{"compound": "CrV3S6", "space_group": "P-1", "method": "r²SCAN", "elastic constant (C45) [GPa]": -0.6, "elastic constant (C46) [GPa]": -1.2, "elastic constant (C56) [GPa]": -2.4}
{"compound": "PdTe₂ (palladium ditelluride)", "space_group": "#36", "method": "r2SCAN+rVV10", "electrons per atom (filled shells, Pd 4d)": 9.1, "band centre from the Fermi level (filled shells, Pd 4d) [eV]": -4.04, "electrons per atom (filled shells, Te 5s)": 1.9, "band centre from the Fermi level (filled shells, Te 5s) [eV]": -11.71, "electrons per atom (filled shells, Te 5p)": 4.1, "band centre from the Fermi level (filled shells, Te 5p) [eV]": -3.37}